crystal  case  functional  remark  vertical level above valence band of Si0.75Ge0.25 (charge 0 to +1) [eV]  relaxation energy after the vertical transition (charge 0 to +1) [eV]  mass-weighted displacement ΔQ between the charge states (+1/0) [amu^½ Å]
Te on Si's site near the interface of pseudomorphic Si0.75Ge0.25 on Si(001)  2.1 Å into the Si0.75Ge0.25 from interface 1, at a site bonded to 4 Si  hybrid DFT (HSE06)  one site in one model; includes a wider rearrangement of the stack; this method missed its lab check  0.73  0.01  0.3